Calculated properties

Calculations on orthorhombic ScHf3Ni2 (space group Pmc21, no. 26) with r2SCAN meta-GGA yield a small-sphere absorption in water over the 400–700 nm range of 13 μm²/μm³ and a small-sphere absorption in water over the 700–1350 nm range of 4.5 μm²/μm³.